Calculated properties

formula & system & theory & remark & Mg-C bond length (min) [Å] & d_max(Mg–C) [Å] & minimum Mg–Ni bond distance to the substrate [Å] & d_max(Mg–Ni_surf) [Å] & adsorbate–substrate bond distance d(Mg–Si) [Å] & height h above the top non-H atom of the adsorbate-free slab [Å] \\
\hline
NiSi(010) (clean surface, Pnma indexing, b = shortest axis) & Mg atom (bonded to 5 C, and to 2 Ni and Si of the surface) of intact adsorbed MgCp2, surface concentration Γ = 0.89 nm⁻² & r²SCAN+rVV10 & the thin slab distorts; the surface is metastable, as it has a lower form; partly dissociated, with a bond stretched by over 18%; at best metastable, as a reacted form is lower & 2.35 & 2.39 & 2.65 & 2.85 & 2.88 & 2.3 \\